{"compound": "NbRu3Al2", "space_group": "Cmmm", "method": "GGA-PBEsol", "DOS within ~0.2 eV of EF [states/eV per atom]": 0.355, "G_Hill [GPa]": 114.6, "Hill Young's modulus EH [GPa]": 295.8, "directionally averaged bare plasma frequency [eV]": 4.320, "mean ρ0 × λ over crystal directions [10⁻¹⁶ Ω m²]": 15.84, "Poisson's ratio (Hill)": 0.291}